DFT results

crystal; symmetry; method; lowest optical phonon at the zone centre (negative if imaginary) [cm⁻¹]
BaSrPdAg; Amm2; PET-OMat-S (machine-learned potential); 61.12